Compound, Symmetry, System, Theory, Remark, Result
"Sr-doped, O-deficient anatase TiO2 (2 Sr_Ti + 2 V_O in 8 f.u.)", -, "lowest arrangement found, stress-free, space group P-1, the ideal anatase cell's axes a ≤ b", PBEsol on r2SCAN+rVV10 geometries, not checked against measurements; the anatase cell is probably only metastable; the anatase cell is partly reconstructed, mean Born effective charge of Ti along a 4.86 e; mean Born effective charge of Ti along b 4.44 e; mean Born effective charge of Ti along c 5.01 e; mean Born effective charge of Sr along a 2.91 e; mean Born effective charge of Sr along b 2.26 e; mean Born effective charge of Sr along c 2.81 e
"hydrogen-covered Si(001)-(2×1) surface, apart from the reaction site, with one carbon atom in the nearest equivalent top-layer site that has no bond to the reaction site", -, "reaction SiHCl3(g) → SiHCl2* + Cl* (dissociative adsorption) at the two atoms of one dimer (bare Si and bare Si), 2.36 nm² cell", transition-state theory on HSE06-D3(BJ)//r2SCAN+rVV10, r2SCAN+rVV10 missed its lab check on barriers, "log10 of the rate constant of crossing the barrier in s⁻¹ (from the adsorbed state, 800 °C) 10.7; log10 of the rate constant of crossing the barrier in s⁻¹ (from the adsorbed state, 1000 °C) 10.9"
"amorphous SiO2 with a methylated surface, used as a model of SiOCH, having 2.8 Si-CH3 and 1.4 OH per square nanometer", -, "inhibitor layer of FC6H4NH2 (bound by FC6H4NH2 → C6H5NF* + H*, opening a bond of the surface), 1.45 nm² cell", r2SCAN+rVV10, this method missed its lab check on layers' densities and losses; one patch of a glass that a learned potential made; the slab may have a lower form; this layer may not form, saturation coverage (until sites run out or further molecules gain over 0.7 eV less than the first) 3.4 molecules per nm²
decomposition of surface-bound HCOOH to surface-bound CHOH and O on Mo(110) with 8.9 coadsorbed Cl atoms per nm², -, 1.12 nm² cell, harmonic transition-state theory on r2SCAN+rVV10//rev-vdW-DF2, "the same calculation in rev-vdW-DF2 missed its lab check on clean surfaces' barriers; the layer rearranges into a higher form than its reference, and a lower one may exist", "log10 of the forward rate constant in s⁻¹ (200 °C) 7.4; log10 of the forward rate constant in s⁻¹ (300 °C) 7.8; log10 of the forward rate constant in s⁻¹ (400 °C) 8.1; log10 of the backward rate constant in s⁻¹ (300 °C, per site at unit coverages) 1.9"
N on O's site near the interface of amorphous HfO2 on amorphous InGa3Zn2O8, -, 6.4 Å into the amorphous InGa3Zn2O8 from interface 1, HISS, one site in one model; the same calculation in HSE06 missed its lab check, transition level above valence band of amorphous InGa3Zn2O8 (+1/0) 2.01 eV; transition level above valence band of amorphous InGa3Zn2O8 (0/-1) 2.32 eV
amorphous TiO2 with 4.1×10¹⁴ OH/cm², -, "MoO2Br2 adsorbed, 1.46 nm² cell, gas at 10 Pa", transition-state theory on HSE06-D3(BJ)//r2SCAN+rVV10, not checked against measurements; one patch of a glass that a learned potential made, "log10 of the equilibrium fractional coverage by the intact molecule, ignoring reactions (250 °C) -2.8"
"(Al, F) co-doped anatase TiO2 (1 Al_Ti + 1 F_O in 16 f.u.)", -, "lowest arrangement found, stress-free, space group Pm, the ideal anatase cell's axes a ≤ b", DFT (LDA), the same calculation in r2SCAN+rVV10 missed its lab check, soft-mode frequency along a 252 cm-1; soft-mode frequency along b 256 cm-1; soft-mode frequency along c 335 cm-1; soft-mode share of the ionic permittivity along a 0.33; soft-mode share of the ionic permittivity along b 0.42; soft-mode share of the ionic permittivity along c 0.10
hydrogenated amorphous silicon carbide (SiC:H) with 42% H (modelled as Si40C44H60), -, "reaction Si-Si + HCl → Si-Cl + H-Si of one molecule with one Si-Si bond, at one 2.4 Å bond picked as typical, with the attacked Si bonded to 1 H, 1 C and 2 Si, and the leaving Si to 3 C and 1 Si at angles of 89°, 111° and 119° to the bond", PBE0-D3(BJ) on r2SCAN+rVV10 geometries, the glass is a bond-switching model; the highest of 2 saddles, theoretical gap of the cell at Γ (at the transition state) 3.94 eV
gas-phase dissociative electron attachment e⁻ + MoCp2(NH2) → MoCp2 + NH2⁻, -, -, ωB97M-V//ωB97X-D3(BJ), not checked against measurements, thermochemical threshold energy at 0 K 1.66 eV
the reaction PF* → F* + P* on Si-terminated NiSi2(111), -, -, harmonic transition-state theory on rev-vdW-DF2, this method missed its lab check on barriers, "log10 of the forward rate constant in s⁻¹ (200 °C) 8.7; log10 of the forward rate constant in s⁻¹ (300 °C) 9.4; log10 of the forward rate constant in s⁻¹ (400 °C) 10.0; log10 of the backward rate constant in s⁻¹ (300 °C, per site at unit coverages) -6.2"
"benzaldehyde adsorbed on TiN(111), with a full layer of O in the places of the next N", -, "coverage 1.08 per nm², intact", r2SCAN+rVV10, an idealized termination; a bond of the surface opens, shortest bond from adsorbate O to surface Ti 1.91 Å; largest change in C-O bond length on adsorption 0.095 Å; largest change in C-C bond length on adsorption -0.062 Å; largest change in C-H bond length on adsorption -0.020 Å
amorphous silicon oxycarbide with 9% C and no H (modelled as Si42C10O64), -, "one NO molecule, at one cell's bottleneck, centred 2.82 Å from the nearest atom of the undisturbed glass, closest contact N to O 2.87 Å", PBE0-D3(BJ) on r2SCAN+rVV10 geometries, "not checked against measurements; the glass is a bond-switching model; the search can miss sites where the gas takes an electron or reacts; what the saddle joins is unconfirmed; the top is approximate, as no saddle converged", "barrier to permeation (highest point of the easiest path through the glass, relative to the free gas) -0.16 eV; barrier to diffusion (highest point of the easiest path through the glass, relative to the lowest site) 0.14 eV"
"In-Ga-Zn oxide (amorphous, 2:1:1 metal atomic ratio)", -, "O atom (neighbours Ga at 1.80 Å (which has 4 O), In at 2.05 Å (6 O), In at 2.16 Å (6 O); 2.2 Å from the defect) at an O vacancy (charge +2; the missing O was bonded to 1 In and 2 Ga; nearest metals Ga at 2.3 Å, In at 2.5 Å, Ga at 2.6 Å, In at 3.1 Å and In at 3.6 Å)", LAK ΔSCF on r2SCAN geometries, "not checked against measurements; a learned potential made the glass; without the cell's charged background, about 0.2 eV higher per unit of positive charge", core-level O 1s binding-energy shift (relative to its element's mean in the defect-free film) -0.14 eV
gas-phase reaction In(dmae)3 → In(dmae)2 + dmae, -, dmae: 2-dimethylaminoethoxo, a collision-limit estimate on r2SCAN-D4//PBE0-D3(BJ), not checked against measurements, log10 of an upper bound on the high-pressure rate constant in s⁻¹ (200 °C) -11.1; log10 of an upper bound on the high-pressure rate constant in s⁻¹ (300 °C) -5.4; log10 of an upper bound on the high-pressure rate constant in s⁻¹ (400 °C) -1.3
reaction Si(CH3)3(N(C(CH3)(NCH(CH3)2))(CH(CH3)2))* → iPr-amd* + Si(CH3)3* on Co(0001), -, "iPr-amd: N,N'-diisopropylacetamidinate", harmonic transition-state theory on RPBE//rev-vdW-DF2, "the reactant is unbound in this method, so this means little", log10 of the forward rate constant in s⁻¹ (200 °C) -21.1; log10 of the forward rate constant in s⁻¹ (300 °C) -15.6; log10 of the forward rate constant in s⁻¹ (400 °C) -11.7
"OH/H-terminated Ge(100)-(2×1) (one of each per dimer, all OH on the same side of the dimer row)", -, "Hf atom (in C9H24HfN3; bonded to 3 N, and to O of the surface) of the adsorbed product of the step O-H* + Hf(NEtMe)4 → O-Hf(NEtMe)3* + HNEtMe, coverage 0.78 per nm²", r2SCAN+rVV10, the product may have lower forms, shortest bond length Hf-N 2.01 Å; longest bond length Hf-N 2.08 Å; bond length Hf-O (to the surface) 1.95 Å; height above the adsorbate-free surface's top heavy atom 1.8 Å
gaseous Mo(NH2)4, -, name: tetraamidomolybdenum, r2SCAN-D4//ωB97X-D3(BJ), not checked against measurements; a ground state's spin is unsure, adiabatic electron affinity 0.03 eV; anion vertical detachment energy 0.42 eV
bare amorphous InGaZnO4, -, "C atom (bonded to 3 H and Al, and to In of the surface) of intact adsorbed AlMe3, coverage 0.86 per nm²", r2SCAN ΔSCF on r2SCAN+rVV10 geometries, "its lab check passed, but had no case like this; one small patch, and a learned potential made the glass; at best metastable, as a reacted form is lower", "core-level C 1s binding energy (from the vacuum level of the adsorbate-free surface, calibrated to one measured line) 289.56 eV"
F on N's site in free-standing monolayer h-BN, -, -, r2SCAN+rVV10, depends on the cell's size; not checked against measurements, formation energy when neutral (from F2 gas and N2 gas) 2.13 eV
aqueous cleavage of the Si-N bond of Si(NH2)3-N(SiH3)2 (a cluster model of silicon nitride) by NH2OH (by its O), -, "3 further explicit waters, etchant at 1 mol/L, associative path", PBE0-D3(BJ)/SMD//B3LYP-D4, this method missed its lab check; ωB97M-V's Si-N barriers are far below those from measured etch rates, "Gibbs energy barrier at 25 °C (largest rise from the reactants or any minimum reached first) 66.4 kJ/mol; log10 of the Eyring rate per bond in s⁻¹ (25 °C, 1 mol/L of etchant) 1.2"
amorphous In-Ga-Zn oxide (In:Ga:Zn = 2:1:3), -, "In atom (bonded to 6 O at 2.09 to 2.25 Å), defect-free, quenched sample 1", HSE06 on r2SCAN geometries, "such values missed their lab check, which had only other elements; a learned potential made the glass", quadrupole coupling C_Q of ¹¹⁵In -152 MHz
pristine Ru(0001), -, "tetrakis(ethylmethylamido)hafnium adsorbed on a full inhibitor layer of butanal (bound by butanal → C4H7O* + ½ H2; 3.8 per nm²), 1.57 nm² cell, gas at 10 Pa", transition-state theory on optB88-vdW//r2SCAN+rVV10, not checked against measurements; with estimated vibrations, "log10 of the equilibrium fractional coverage by the intact molecule, ignoring reactions (250 °C) -7.4"
reaction Si3H8* + Br* → SiH3SiH2SiH2* + HBr* on Si-terminated ZrSi2(021) (axes c < a < b), -, -, harmonic transition-state theory on RPBE//rev-vdW-DF2, a pose with a barely broken bond is lower, "log10 of the forward rate constant in s⁻¹ (200 °C, per site at unit coverages) -4.5; log10 of the forward rate constant in s⁻¹ (300 °C, per site at unit coverages) -1.5; log10 of the forward rate constant in s⁻¹ (400 °C, per site at unit coverages) 0.7"
NbNiB2 (niobium nickel boride), "Pnma, no. 62", "r2SCAN structure, axes b < a < c", DFT-PBEsol, -, "product ρλ of resistivity and mean free path (constant mean free path, along a) 15.4 ×10⁻¹⁶ Ω m²; product ρλ of resistivity and mean free path (constant mean free path, along b) 19.9 ×10⁻¹⁶ Ω m²; product ρλ of resistivity and mean free path (constant mean free path, along c) 45.1 ×10⁻¹⁶ Ω m²; product ρλ of resistivity and mean free path (constant mean free path, from the conductivity's mean over directions) 21.8 ×10⁻¹⁶ Ω m²"